{"formula": "FeScCl6", "case": "2D slab, in-plane ε_xx = ε_yy = -1%", "xc": "rSCAN", "total magnetic moment per atom [Bohr magnetons per atom]": 0.62}
{"formula": "NiVSi", "sg": "F-43m, #216", "case": "using the TaNiSi cell parameters", "xc": "WC", "total magnetic moment per atom [Bohr magnetons per atom]": 0.31}